ZnMg2Si (Amm2, #38) was studied in HSE06, where its density of states within about 0.2 eV of the Fermi level equals 0.244 states/eV per atom and its mean Fermi velocity equals 9.595 10⁵ m/s.
Within HSE06, FeNi3Al4 (P4/mmm) (+2.4% biaxial strain in the (100) plane) is found to have a density of states within about 0.2 eV of the Fermi level of 0.292 states/eV per atom, an energy relative to the unstrained cell of 11.47 meV/atom and a mean in-plane stress, positive in tension of 6.553 GPa.